DFT results

[r2SCAN ΔSCF on r2SCAN+rVV10 geometries] Ru(0001), with a quarter layer of O in hcp hollows (2×2), surface Ru atom (bonded to H, O and 9 Ru; 1.1 Å below the adsorbate-free surface's top heavy atom) beside the adsorbed product of the step Pt(MeCp)Me3 → C9H15Pt* + H* (Pt(MeCp)Me3 dissociates at a C-H bond of the ring's methyl), coverage 0.99 per nm² (remark: its lab check passed, but had no case like this; the product may have lower forms): Ru 3d5/2 XPS peak position on a Fermi-referenced binding-energy scale calibrated with one measured line = 279.99 eV, E_B(Ru 3d5/2) − E_B(substrate Ru 3d5/2) = 0.00 eV, Ru 3d5/2 initial-state shift vs. the substrate line = 0.08 eV, ΔBE_final(Ru 3d5/2) vs. substrate peak = -0.08 eV